Computed values

| Crystal | Symmetry | Functional | Volume-specific absorption cross-section σ_abs/V of a small sphere in H₂O (400–700 nm) [μm²/μm³] | Volume-specific absorption cross-section σ_abs/V of a small sphere in H₂O (700–1350 nm) [μm²/μm³] |
|---|---|---|---|---|
| CrFeNi2 | P4/mmm | DFT (r2SCAN) | 8.9 | 2.2 |
| Sc5Co4Si10 | P4/mbm | DFT (r2SCAN) | 14 | 5.4 |
| LaRh3Cu2 | P6/mmm | DFT (r2SCAN) | 16 | 3.4 |
| Ca3Ag2Al9 | Immm | DFT (r2SCAN) | 11 | 3.5 |